Simulation summary

[LAK with a full core hole on r2SCAN geometries] non-crystalline In–Ga–Zn oxide with [In]:[Ga]:[Zn] = 2:3:1, O atom (neighbours Ga at 1.93 Å (which has 4 O), In at 2.22 Å (6 O), Zn at 2.22 Å (4 O), In at 2.34 Å (6 O); 3.91 Å from the defect) at an O vacancy (charge +2; the missing O was bonded to 1 In and 2 Ga; nearest metals In at 1.9 Å, Ga at 2.5 Å, Ga at 2.6 Å, Ga at 3.0 Å and Ga at 3.3 Å), convolved with a 1 eV broadening function, energies calibrated on the observed peak of ZnO (remark: such values missed their lab check; a learned potential made the glass): X-ray absorption onset E_onset at the O K edge (0.25 Mb criterion) = 532.03 eV, centre of gravity of the oxygen K-edge X-ray absorption spectrum over 528–548 eV = 537.71 eV, O K-edge XAS peak position (only peak) = 533.4 eV
[transition-state theory on r2SCAN+rVV10] vitreous GeS2, reaction Ge-S + H2S → Ge-SH + H-S of one molecule with one Ge-S bond, attack on the Ge of an GeS3 unit at one 2.14 Å bond chosen for a low saddle point, leaving S shared by 2 Ge with a bridging angle of 100° (remark: not checked against measurements; a learned potential made the glass; the attacked bond doesn't fully break; no tunnelling or back reaction): pre-exponential factor including the ZPE term at 900 °C (log10 of the value in s⁻¹) = 13.0
[rev-vdW-DF2//r2SCAN+rVV10] amorphous InGaZnO4 with 6.9 OH per nm², reaction O-H* + SiHCl3 → O-SiHCl2* + HCl (first ligand exchange), 1.16 nm² cell (remark: r2SCAN+rVV10 missed its lab check on barriers; a higher saddle may lie on the way; one patch of a glass that a learned potential made; other bonds change too): activation energy Ea measured from the adsorbed state = 0.74 eV, overall kinetic barrier (largest E_later − E_earlier over all pairs of states, counting desorption) = 0.74 eV
[HSE06 on r2SCAN geometries] one-layer-thick 2D WS2, recoil ejection of S from the surface, PKA: outermost S, 3 S-W bonds to the surface, polar angle 50° from the outward normal, random unblocked azimuth, 1.39 nm² cell, 0 K (remark: not checked against measurements): vertical dissociation energy for removing a neutral sulfur atom at fixed geometry = 6.37 eV
[rev-vdW-DF2//r2SCAN+rVV10] HCl-adsorbed bixbyite In2O3(111) (6.8 HCl/nm², initially bare), removal of one surface atom as InCl3(g), in-plane supercell area: 1.78 nm2 (remark: not checked against measurements; a rebuilt layer, which a real surface needn't reach; an upper bound): minimum removal energy over the sites sampled, any ligands coming from the surface = 1.85 eV
[r2SCAN with semicore states] amorphous InZnO_x (In/Zn = 1/5), O atom (bonded to 4 Zn at 1.97 to 2.05 Å), defect-free, melt-quenched sample 5 (remark: such values missed their lab check; a learned potential made the glass): ¹⁷O quadrupole coupling C_Q (eQV_zz/h) = 4.34 MHz
[RPBE//rev-vdW-DF2] the reaction CH3CH2I* → C2H5* + I* on Rh(111) precovered with 1.9 (Cp) per nm², 1.57 nm² cell (remark: the clean surface's cell may differ in width): difference in gas-referenced transition-state energy between the covered and clean surfaces (covered − clean) = 0.44 eV
[RPBE//rev-vdW-DF2] Al(C2H5)Cl2 adsorbed on η2-CuAl(001) terminated by Al and Cu (axes b < c < a) (remark: the same calculation in rev-vdW-DF2 missed its lab check on binding energies): Gibbs free energy change on adsorption (harmonic) at 200 °C and 10 Pa = 0.15 eV, Gibbs free energy change on adsorption (harmonic) at 300 °C and 10 Pa = 0.42 eV, Gibbs free energy change on adsorption (harmonic) at 400 °C and 10 Pa = 0.69 eV
[r2SCAN ΔSCF on r2SCAN+rVV10 geometries] ZnO(10-10) (wurtzite), fluorinated, 11.9 F per square nanometre, Hf atom (bonded to 4 Cl, and to O and F of the surface) of intact adsorbed HfCl4, adsorbed at a surface density of 0.75 × 10¹⁴ per cm² (remark: not checked against measurements; the surface is metastable, as it has a lower form; at best metastable, as a reacted form is lower; a bond of the surface opens; less sure for a transition metal in a compound): Hf 4f7/2 core-level shift with respect to Hf bound to 4 Cl atoms in gaseous HfCl4 = -0.21 eV, ΔBE_initial(Hf 4f7/2) vs. Hf bonded to 4 Cl in HfCl4(g) = 0.98 eV, final-state contribution to the Hf 4f7/2 core-level shift relative to Hf bonded to 4 Cl in gas-phase HfCl4 = -1.19 eV
[rev-vdW-DF2] α-cristobalite SiO2(101) with a surface NH2 density of 4.9 nm⁻², band of the symmetric N-H stretch of weakly hydrogen-bonded NH2 bonded to Hf and Si (one mode per cell) at the reacting site after the step N-H* + HfCl4 → N-HfCl3* + HCl, slab model with a cell area of 1.6 nm² (remark: such values missed their lab check in r2SCAN+rVV10; one of several forms of this termination; the product may have lower forms): ν̃_harm = 3256 cm^-1
[LAK on r2SCAN geometries] non-crystalline In–Ga–Zn oxide with [In]:[Ga]:[Zn] = 4:1:1, O atom (bonded to 2 In and 1 Zn; to 3 In and 1 Zn without the defect; 2.99 Å from the defect) at an O vacancy (charge +2; the missing O was bonded to 2 In and 1 Zn; nearest metals Zn at 1.9 Å, In at 1.9 Å, In at 2.3 Å, In at 3.1 Å and In at 3.2 Å) (remark: such values missed their lab check; a learned potential made the glass): ¹⁷O quadrupole coupling C_Q (eQV_zz/h) = -4.08 MHz
[rev-vdW-DF2//r2SCAN+rVV10] (111) surface of silicon with one H atop every top-layer Si atom, etch step (*Si)SiBr3 + Br(g) → *Si• + SiBr4(g) (Br• breaking the last Si-Si back bond; once the site has reacted with 2 HBr), in-plane supercell area: 1.15 nm2 (remark: r2SCAN+rVV10 missed its lab check on barriers; semilocal DFT tends to lower or remove radicals' barriers; the path was followed in a higher electronic state): Ea from the adsorbed state = 0.47 eV
[DFT (r2SCAN)] hexagonal vanadium nitride (VN) (No. 187), Hf atom occupying a vanadium lattice site (Hf_V), chemical potentials bounded by the elemental phases or spontaneous vacancy formation, competing compounds not considered (remark: not checked against measurements): solution energy of Hf under V-rich conditions, relative to bulk Hf = 0.97 eV, solution energy of Hf under N-rich conditions, relative to bulk Hf = -1.74 eV
[HSE06-D3(BJ)//r2SCAN+rVV10] CdF2(111), reaction Cd* + 2 F* + 2 HI(g) → Cd vacancy + CdI2(g) + 2 HF(g) at a top Cd atom (originally bonded to 7 F), in-plane supercell area: 1.50 nm2 (remark: r2SCAN+rVV10 missed its lab check on which materials etch): net reaction energy per atom removed = 1.45 eV
[B3LYP-D4/C-PCM] the third intermediate in the aqueous cleavage of the Ge-O bond of Ge(OH)3-OGe(OH)3 (a cluster model of GeO2) by water, 6 further explicit waters, in pure water, associative path; at this point: adduct: distance between the central Ge and the leaving O = 2.345 Å
[DFT (r2SCAN)] β-gallium oxide (No. 12), C–Si defect pair (C_O–Si_Ga), charge 0, at a 3-fold site of O and a 4-fold site of Ga, C1 symmetry, local vibrational mode: the 2nd highest of 4 (remark: its lab check passed, but had no case like this; may lie within the host's longitudinal optical band): ν_harm = 845 cm^-1, harmonic frequency with the defect's ²⁸Si replaced by ³⁰Si = 837 cm^-1